FeSSeZn (space group Cm, no. 8) was studied in MACE-MPA-0 (machine-learned potential) (remark: doubtful), where its energy of formation equals -0.40 eV/atom.
Within RPBE, HfO₆PbSr₂ (space group Fm3̄m, no. 225) is found to have a hole mass (harmonic mean over directions) of 1.286 m_e.
AsGa₃PSb (space group Imm2, no. 44) (constrained to the In₃PAsSb lattice) was studied in PET-OMat-S (machine-learned potential) (remark: without LO-TO splitting), where its top optical phonon equals 246 cm-1.
Within MACE-MPA-0 (machine-learned potential), TiCrC2 (space group R-3m) (+3% uniaxial strain along [11-20], other dimensions held) is found to have an energy relative to the unstrained cell of 10.56 meV/atom and a uniaxial stress, positive in tension of 12.23 GPa.
GeNi₃PdSi₃ (space group Pm, no. 6) ([010] axis strained by +2%, remaining dimensions unchanged) was studied in r2SCAN+rVV10, where its density of states within about 0.2 eV of the Fermi level equals 0.317 states/eV per atom.
Within DFT-PBE, cubic perovskite calcium titanium oxide is found to have a mean electron mass of 0.56 m_e.
Within PBE0@PBE, ZrI4 (space group C2/c) (-2.25% biaxial strain in the (001) plane) is found to have a theoretical band gap of 3.32 eV.
Al₄CoPt (space group P4/mmm, no. 123) was studied in DFT-PBEsol, where its density of states within about 0.2 eV of the Fermi level equals 0.479 states/eV per atom.
Within DFT-PBE, CO₂Sn₂ (space group I4̄m2, no. 119) (under 6 GPa pressure) is found to have a volume of 14.1 Å³/atom.
Within LDA (VWN), WAsI (space group P-6m2) is found to have a density of states within about 0.2 eV of the Fermi level of 0.847 states/eV per atom.
B₂BaS₄ (space group Cc, no. 9) (ε_biax = -1.2% in the (100) plane) was studied in RPBE, where its hole mass (harmonic mean over directions) equals 1.391 m_e.
Within PET-MAD-S 1.6 (machine-learned potential), Ag2Tl2AsCl (space group Pmn21) (-2% uniaxial strain along [001]) is found to have an energy relative to the unstrained cell of 0.782 meV/atom and a uniaxial stress, positive in tension of -0.458 GPa.